DFT results

mBEEF predicts that tetragonal AgCuCdSiTe4 in I-4 (-1% biaxial strain in the (110) plane) has a mean atomic volume of 29.1 A^3/atom.

EV93 predicts that orthorhombic Cs2Ag2HfSe4 in C222 has a conduction-band effective mass of 0.40 m_e.

LDA gives trigonal PtSi4C4Sn in P3m1 (+1.5% biaxial strain in the (11-20) plane, other dimensions held) a density of electronic states g(E) within roughly 0.2 eV on either side of the Fermi level of 0.150 states/eV per atom.

PBEsol gives Ag6S2Se in I4/mmm a ΔH_f of 0.03 eV atom⁻¹.

MACE-MPA-0 (machine-learned potential) gives BaCuO2 in P4/mmm (remark: without LO-TO splitting) a maximum zone-center phonon frequency (no LO-TO splitting) of 400 1/cm.

PET-OMat-S (machine-learned potential) predicts that rhombohedral Ga7N2P4As in R3m has a G_VRH of 47.18 GPa, a Young's modulus (Voigt–Reuss–Hill average) of 118.5 GPa, an elastic stiffness c11 of 143.2 GPa, an elastic stiffness c12 of 50.93 GPa, an elastic stiffness c13 of 38.87 GPa and an elastic stiffness c33 of 186.1 GPa.

HSE06 gives cubic Cs2SiF6 in Fm-3m a calculated minimum direct energy gap of 9.152 eV.

PBEsol predicts that Cu2Ga3 in P-3m1 has a softest optical mode frequency at q = 0 (negative if unstable) of 88.80 1/cm.